At the PET-MAD level, rutile zinc fluoride (temperature: 300) shows a lattice thermal conductivity along the most conductive direction at 300 K from the Boltzmann transport equation with a machine-learned potential of 8.59 W m-1 K-1, a lowest directional lattice thermal conductivity at 300 K from the Boltzmann transport equation with a machine-learning interatomic potential of 6.46 W m-1 K-1, a ratio of maximum to minimum directional lattice thermal conductivity at 300 K from the Boltzmann transport equation with a machine learning interatomic potential of 1.33, an orientation-averaged phonon thermal conductivity at 300 K excluding phonon-isotope scattering (BTE with MLIP force constants) of 7.24 W m-1 K-1, an average phonon linewidth-to-frequency ratio at 300 K from the Boltzmann transport equation with a machine-learned interatomic potential of 3.5 % and a phonon mean-free-path at a normalised accumulated thermal conductivity of 0.5 at 300 K (Peierls–Boltzmann equation, ML interatomic potential) of 10.2 nm.